Q: What does DFT-HSE06 give for ScNiSb in F-43m (using the LuNiSb cell parameters)?
A: The maximum local spin moment is 0.000 Bohr magnetons.

Q: What does DFT-PBEsol give for CuS (copper(II) sulfide) in Fm-3m?
A: The density of electronic states g(E) within roughly 0.2 eV on either side of the Fermi level is 0.500 states/eV per atom and the Fermi velocity averaged over the Fermi surface is 7.883 10⁵ m/s.